DFT results

formula  space group  system  functional  defect formation energy [eV]
In2Ga2AlAs5  I-4m2  neutral Ga vacancy, 30-atom cell, from the pure elements  DFT-PBEsol  3.36